Calculated properties

| formula | space group | theory | average distance from the K site to its 10 nearest neighbors [Å] |
|---|---|---|---|
| K2PdHg2Cl8 | C2/m | DFT-HSE06 | 3.514 |